Within DFT-HSE06, Al on B's site in h-BN in P63/mmc (at the measured lattice, charge -1, spin 1/2, about Cs symmetry, nucleus: B with 3 N at 1.49 to 1.50 Å, with the most spin) (remark: this charge is never the stable one; in a test radical the isotropic part was over 25% off the all-electron value) is found to have a smallest-magnitude principal value of the ¹¹B hyperfine tensor of 28.0 MHz, an intermediate-magnitude principal value of A(¹¹B) of 28.1 MHz, a ¹¹B hyperfine tensor eigenvalue of largest magnitude of 90.1 MHz and a core-polarization contribution to the ¹¹B isotropic hyperfine coupling constant of -24.8 MHz.